First-principles data

hexagonal Ba₃CaSr₃ (No. 176)
functional: r2SCAN
remark: metallic, and in good metals electrons carry most of the heat
B/G: 1.49
longitudinal speed of sound: 2.66 km s⁻¹
S-wave velocity VS: 1.58 km s⁻¹
average speed of sound: 1.75 km s⁻¹
Debye temperature θD: 135 K
κ_min: 0.22 W/m-K

tetragonal In₄IrMg (No. 140)
functional: r2SCAN
remark: metallic, and in good metals electrons carry most of the heat
B/G: 2.95
longitudinal speed of sound: 3.62 km s⁻¹
S-wave velocity VS: 1.75 km s⁻¹
average speed of sound: 1.97 km s⁻¹
Debye temperature θD: 210 K
κ_min: 0.51 W/m-K

tetragonal Mg₄Sn₂Sr (No. 136)
functional: r2SCAN
remark: metallic, and in good metals electrons carry most of the heat
B/G: 1.73
longitudinal speed of sound: 4.43 km s⁻¹
S-wave velocity VS: 2.53 km s⁻¹
average speed of sound: 2.81 km s⁻¹
Debye temperature θD: 282 K
κ_min: 0.60 W/m-K

tetragonal BaGe₂PdSn (No. 107)
functional: r2SCAN
remark: metallic, and in good metals electrons carry most of the heat
B/G: 2.15
longitudinal speed of sound: 4.00 km s⁻¹
S-wave velocity VS: 2.14 km s⁻¹
average speed of sound: 2.39 km s⁻¹
Debye temperature θD: 248 K
κ_min: 0.56 W/m-K